DFT results

Compound	Symmetry	Case	Theory	Remark	Result	lab value
CdMg3O4	#8	[010]–[001] shear strain: +5.4%	WC	-	theoretical smallest direct gap 1.724 eV	-
CaSr	#123	-	DFT-PBEsol	-	formation energy 0.02 eV/atom	-
MoReS2Se2	#6	+2.4% (001) biaxial strain	PBE+D3(BJ)	-	volume 19.1 Å³/atom	-
As3Mg2Sn2	#160	-2% (10-10) biaxial strain	DFT-PBEsol	-	density of states within about 0.2 eV of the Fermi level 0.316 states/eV per atom	-
Cs2Tl2I3Cl3	R3m	-	DFT (LDA)	-	theoretical smallest direct gap 0.834 eV	-
Li3Pd	#221	-	DFT-PBE	without LO-TO splitting	highest zone-center phonon 439 cm-1	-
Al2GaAs3	I-4m2	+3% biaxial strain in the (110) plane	SevenNet-l3i5 (machine-learned potential)	-	volume 24.3 Å³/atom	-
AlBN2	#187	-	DFT-HSE06	-	theoretical smallest direct gap 3.599 eV	-
CoMnO5Sr2	#123	under uniaxial strain of +1.2% in the [001] direction	DFT-PBE	-	density of states within about 0.2 eV of the Fermi level 0.664 states/eV per atom; spin polarisation near the Fermi level -77.16 %; largest spin moment on one atom 2.957 μB; energy relative to the unstrained cell 1.072 meV/atom; uniaxial stress, positive in tension 2.342 GPa	-
Ga2SeTe	-	free-standing 2D crystal, biaxially strained in plane by +1%	revPBE	doubtful	ionization potential 5.55 eV	-
Al3BN6Sc2	#8	-	DFT-PBEsol	-	lowest optical phonon at the zone centre (negative if imaginary) 151.1 cm⁻¹; mean electronic relative permittivity 6.086; long-wavelength refractive index (mean over directions) 2.467	-
boron antimonide	#216	-	DFT (LDA)	-	electron effective mass 0.31 m_e	-
paraelectric lithium niobate	#167	-	DFT (LDA)	-	formation energy -2.88 eV/atom	LiNbO3 (R3c): formation enthalpy = -1338 kJ/mol, or -2.774 eV/atom
GaInSb2	#156	-	DFT-PBEsol	-	volume 31.4 Å³/atom	-
Se8SnWZr2	#156	-	optB88-vdW	-	volume 25.1 Å³/atom	-
C7GeSi6	#160	under uniaxial strain of +1% in the [11-20] direction	HSE06+D3(BJ)	-	theoretical band gap 2.50 eV	-